Calculated properties

1. an N vacancy in a stack of monoclinic HfO2(010) between TiN(001) electrodes with 3.7 more O per nm², 4.2 Å inside the electrode from interface 1, at a site bonded to 6 Ti, 9.4×10¹³ per cm²: HSE06 hybrid DFT (remark: one site in one model; includes a wider rearrangement of the stack; not checked against measurements) defect formation energy, EF set by the metal electrode, μ from the total energy of the N₂ molecule 2.45 eV